Calculated properties

alpha-P2Zn, for T = 600 K / r2SCAN / 3rd-order/2nd-order force ratio in percent for thermal displacements with classical statistics 23 / 4ph percentage of the scattering rate of heat-carrying modes 11 / percentage of lattice thermal conductivity from wave-like tunnelling 3